{"formula": "Al2NP", "sg": "P3m1", "case": "+2.4% biaxial strain in the (0001) plane", "xc": "GGA-PBE", "lowest optical phonon at the zone centre (negative if imaginary) [cm⁻¹]": 143.6}